DFT results

According to HSE06 ΔSCF on r2SCAN geometries, an O atom (neighbours Ga at 1.81 Å (which has 4 O), Zn at 2.01 Å (4 O), In at 2.13 Å (5 O); 2.88 Å from the defect) at an O vacancy (charge 0; the missing O was bonded to 1 In and 2 Ga; nearest metals Ga at 1.5 Å, Ga at 1.7 Å, In at 2.4 Å, In at 3.2 Å and Ga at 3.6 Å) in a-InGaZnO4 (cooling rate 3 K/ps) (remark: not checked against measurements; a learned potential made the glass) has an O 1s core-level binding energy shift relative to the O average in the defect-free film of -0.11 eV.